DFT results

hexagonal ruthenium metal (Ru) [P6₃/mmc, No. 194], free-standing (0001) slab, 0.64 nm thick,, 3 atomic layers, with 7.9 Cl atoms/nm² adsorbed in an ordered layer on the top face, 300 K, current along [11-20]; PBEsol on rescaled r²SCAN geometries (remark: not checked against measurements; the adsorbed atoms are so close that they probably repel and overlap); ballistic conductance per unit width for a Fermi level shift of -0.2 eV: 11.0 G₀/nm; ballistic conductance per unit width for a Fermi level shift of -0.1 eV: 11.8 G₀/nm; ballistic conductance per unit width for a Fermi level shift of +0.1 eV: 12.1 G₀/nm; ballistic conductance per unit width for a Fermi level shift of +0.2 eV: 12.3 G₀/nm